DFT results

[TASK] MgScNS (space group P4/mmm, No. 123): CBM effective mass = 0.40 m₀